DFT results

compound; symmetry; system; theory; result
CrNaSe2; -; (11-20) surface slab, about 8 Å thick (on the ordered crystal's own axes), with Cu for the outermost Na; HSE06; largest spin moment on one atom 3.290 μB
(1 1 0)-oriented CoMoSi surface; F-43m, cubic; 9.8 Å film; PBE; "mean distance to the nearest neighbour 2.331 Å; distance between the film's outermost nuclei 8.040 Å; shortest distance between two atoms 2.245 Å"
Ga8TeSSe6; Cm, monoclinic; -; r2SCAN+D3(BJ); "mean distance from Te to its 3 nearest neighbours 2.604 Å; mean distance from S to its 3 nearest neighbours 2.373 Å"
AlN; -; Sn incorporated on the Al sublattice (Sn_Al), 1 in 18; PBE; "net spin moment of the cell 0.924 μB; largest spin moment on one atom 0.177 μB"